DFT-LDA run on Sc₅Ga₂Te (space group Fmmm), neutral gallium vacancy (VGa), supercell size: 32 atoms, reference: pure elements (remark: doubtful: it includes the strain energy of another functional's geometry) finished: defect formation energy = 2.7 eV
PET-OMAD-S (machine-learned potential) run on ZrWTi₃C₅ (space group R3m), neutral carbon vacancy (VC) (site 1 of 5), supercell size: 40 atoms, reference: pure elements finished: defect formation energy = 0.8 eV
SevenNet-0 (machine-learned potential) run on Mo₃VS₃Te₅ (space group P1), neutral sulfur self-interstitial (Sᵢ), supercell size: 24 atoms, reference: pure elements (remark: doubtful: it includes the strain energy of another functional's geometry) finished: defect formation energy = 0.9 eV
BEEF-vdW run on Ca₂PdNi₃As₄ (space group P4̄m2), neutral calcium vacancy (VCa), supercell size: 30 atoms, reference: pure elements (remark: doubtful: it includes the strain energy of another functional's geometry) finished: defect formation energy = 3.2 eV
r2SCAN+D3(BJ) run on Cu₂RhSe₄ (space group P2/m), neutral selenium vacancy (VSe) (next to 2 Cu, 1 Rh and 1 Se), supercell size: 28 atoms, reference: pure elements (remark: doubtful: it includes the strain energy of another functional's geometry) finished: defect formation energy = 2.4 eV
GAM run on NiSnTe₄ (space group P2/m), neutral tin vacancy (VSn), supercell size: 24 atoms, reference: pure elements (remark: doubtful: it includes the strain energy of another functional's geometry) finished: defect formation energy = -0.2 eV
PBEsol+D3(BJ) run on La5Si2Te (space group Fmmm), neutral Si-on-Te antisite, 32-atom cell, from the pure elements (remark: doubtful: it includes the strain energy of another functional's geometry) finished: defect formation energy = 1.6 eV
r2SCAN meta-GGA run on PbVAsO₆ (space group P312), neutral lithium at an interstitial site (Liᵢ), supercell size: 27 atoms, reference: pure elements finished: defect formation energy = -2.6 eV
MACE-MPA-0 (machine-learned potential) run on CaLa2Zn (space group P4mm), neutral La vacancy (13-fold site), 32-atom cell, from the pure elements finished: defect formation energy = 1.6 eV
r2SCAN meta-GGA run on AuSnSb₂ (space group I4̄2d), neutral oxygen at an interstitial site (Oᵢ), supercell size: 32 atoms, reference: pure elements finished: defect formation energy = -1.4 eV
DFT (PBEsol) run on In₄Al₄PAs₇ (space group R3m), neutral indium vacancy (VIn) (site 1 of 4), supercell size: 48 atoms, reference: pure elements (remark: doubtful) finished: defect formation energy = 3.1 eV
DFT (PBEsol) run on Nb2CrFe3 (space group R-3m), neutral Cr-on-Nb antisite, 24-atom cell, from the pure elements (remark: doubtful: the cells may be in different spin or electronic states, so their differences needn't come from the stated change) finished: defect formation energy = 1.0 eV
DFT (PBEsol) run on TaCuGaAl (space group Pmmm), neutral tantalum vacancy (VTa), supercell size: 32 atoms, reference: pure elements finished: defect formation energy = 1.0 eV
DFT (PBEsol) run on Mo2SeTe3, neutral Mo-on-Se antisite in a sheet, 36-atom cell, from the pure elements finished: defect formation energy = 4.6 eV
PET-MAD-S 1.6 (machine-learned potential) run on ZrTiSe₃Te (space group P3m1), neutral tellurium vacancy (VTe), supercell size: 54 atoms, reference: pure elements (remark: doubtful: it includes the strain energy of another functional's geometry) finished: defect formation energy = 1.2 eV
MACE-MPA-0 (machine-learned potential) run on Fe₄Pt₄Ni₅ (space group P1̄), neutral platinum-on-iron antisite (PtFe), supercell size: 26 atoms, reference: pure elements finished: defect formation energy = 0.2 eV